We ran r2SCAN+rVV10 on the reaction P (second layer) + Si (top layer) → P (top layer) + Si (second layer) (direct exchange between the top two layers; the two bonded atoms swap places directly, with no adatom or vacancy to help) on clean Si(001)-(2×1) under +1.5% biaxial strain (periodic surface cell, 2.44 nm²) (remark: not checked against measurements; a bare dimer is flat rather than buckled in some state; on this stretched face a flat dimer may be lower) and found that its reaction energy ΔE is -0.75 eV.